According to DFT-HSE06, a lanthanum vacancy in hexagonal La2O3 (P-3m1) (charge 0, spin 1/2, about C1 symmetry, nucleus: La with 8 O at 2.32 to 2.91 Å, 2.84 Å from the atom with the most spin) (remark: a lower, rearranged state exists; the state is in doubt; the isotropic part lacks core polarization) has a ¹³⁹La isotropic hyperfine coupling constant of -16.5 MHz and an anisotropic HF constant b of ¹³⁹La (defined by A∥ = a + 2b) of -2.70 MHz.